{"compound": "MnNb4Te4 (manganese niobium telluride)", "space_group": "Ibam, no. 72", "method": "r2SCAN+rVV10", "magnetic moment [μ_B/atom]": 0.00}
{"compound": "Mn3InGaAs4 (manganese indium gallium arsenide)", "space_group": "P3m1, no. 156", "method": "r2SCAN+rVV10", "magnetic moment [μ_B/atom]": 0.00}
{"compound": "YCoTiI7 (yttrium cobalt titanium iodide)", "space_group": "C2/m, no. 12", "method": "r2SCAN+U+rVV10", "remark": "the magnetic order is undecided", "magnetic moment [μ_B/atom]": 0.00}
{"compound": "SrTa3Au", "space_group": "P4/nmm", "method": "r2SCAN", "magnetic moment [μ_B/atom]": 0.00}
{"compound": "BaMnCuAsTe", "space_group": "P4/nmm, no. 129", "method": "r2SCAN", "magnetic moment [μ_B/atom]": 0.00}
{"compound": "PdGa2O3", "space_group": "R-3m", "method": "r2SCAN", "remark": "the magnetic order is undecided", "magnetic moment [μ_B/atom]": 0.11}
{"compound": "CsPbSn intermetallic", "space_group": "I-42m, no. 121", "method": "r2SCAN", "magnetic moment [μ_B/atom]": 0.00}
{"compound": "Ba2HfNbTe6 (barium hafnium niobium telluride)", "space_group": "P-1, no. 2", "method": "r2SCAN", "magnetic moment [μ_B/atom]": 0.00}
{"compound": "BiAl3O6", "space_group": "P21/c", "method": "r2SCAN+rVV10", "magnetic moment [μ_B/atom]": 0.00}
{"compound": "Cs3Rb(O2)3", "space_group": "R-3c, no. 167", "method": "r2SCAN+rVV10", "remark": "the magnetic order is undecided", "magnetic moment [μ_B/atom]": 0.20}
{"compound": "NiFe2SnO6", "space_group": "Pnnm", "method": "r2SCAN+U", "magnetic moment [μ_B/atom]": 0.00}
{"compound": "GeSi2Se6", "space_group": "P-31m, no. 162", "method": "r2SCAN+rVV10", "magnetic moment [μ_B/atom]": 0.00}
{"compound": "SnGe7P16", "space_group": "Pm, no. 6", "method": "r2SCAN", "magnetic moment [μ_B/atom]": 0.00}
{"compound": "Zr5O3 (zirconium oxide)", "space_group": "Cmc21, no. 36", "method": "r2SCAN", "magnetic moment [μ_B/atom]": 0.00}
{"compound": "RhC2O5", "space_group": "Pbam, no. 55", "method": "r2SCAN+rVV10", "magnetic moment [μ_B/atom]": 0.00}
{"compound": "In5Ge3 (indium germanide)", "space_group": "P21/c, no. 14", "method": "r2SCAN", "magnetic moment [μ_B/atom]": 0.00}
{"compound": "FeVO3 (iron vanadium oxide)", "space_group": "Pna21, no. 33", "method": "r2SCAN+U", "magnetic moment [μ_B/atom]": 0.00, "experiment": "FeVO3 (phase not stated): saturation moment per atom 0.03 μB (4.2 K, at 11 kG, weak net moment, vibrating coil magnetometer)"}
{"compound": "Cr2SiBi", "space_group": "C2/m, no. 12", "method": "r2SCAN+rVV10", "magnetic moment [μ_B/atom]": 0.00}
{"compound": "Fe5AlMo2O12 (iron aluminum molybdenum oxide)", "space_group": "R3, no. 146", "method": "r2SCAN+U", "magnetic moment [μ_B/atom]": 0.45}
{"compound": "Ti15VO24", "space_group": "P1", "method": "r2SCAN+U", "remark": "the magnetic order is undecided", "magnetic moment [μ_B/atom]": 0.00}
{"compound": "Sm16AsS15", "space_group": "Im-3m, no. 229", "method": "r2SCAN", "remark": "4f moments left out", "magnetic moment [μ_B/atom]": 0.00}
{"compound": "Ba2RuO6 (barium ruthenium oxide)", "space_group": "P-1, no. 2", "method": "r2SCAN", "remark": "the magnetic order is undecided", "magnetic moment [μ_B/atom]": 0.00}
{"compound": "W2PoO8", "space_group": "Fd-3m, no. 227", "method": "r2SCAN", "magnetic moment [μ_B/atom]": 0.00}
{"compound": "Ti3Mo2N5 (titanium molybdenum nitride)", "space_group": "R-3m, no. 166", "method": "r2SCAN", "magnetic moment [μ_B/atom]": 0.00}